Simulation summary

Cobalt at the silicon position (Co<sub>Si</sub>) in 4H-CSi (at a hexagonal (h) Si lattice site, total spin moment 4 μB in the -1 charge state and 3 μB in the -2 charge state) was studied in HISS (remark: the spin is unsure; this method missed its lab check), where its transition level ε(-/2-) measured from the VBM equals 1.95 eV and its transition level ε(-/2-) measured down from the CBM equals 1.73 eV.
Within CCSD(T)//ωB97X-D3(BJ), the electron-attachment-induced cleavage of vapor-phase B(SiCl<sub>3</sub>)Cl<sub>2</sub> into neutral B(SiCl<sub>3</sub>)Cl and the atomic chlorine anion (remark: not checked against measurements) is found to have a 0 K thermochemical threshold energy of 1.52 eV.
the reaction C<sub>2</sub>H<sub>5</sub>* + O* → CH<sub>3</sub>CH* + OH* on the Ru(0001) surface was studied in r2SCAN+rVV10//rev-vdW-DF2 (remark: the same calculation in rev-vdW-DF2 missed its lab check), where its reaction barrier referenced to the separately adsorbed reactants equals 1.45 eV.
Within PBEsol, Ti at the Σ3 (111)[1-10] symmetric tilt grain boundary in fcc Al (one solute atom per 0.83 nm²) (remark: only its sign in r2SCAN was checked against measurements; may depend on the cell's size) is found to have a Rice-Wang change in cleavage work per impurity atom (negative when embrittling), impurity left in place on cleavage of 0.56 eV.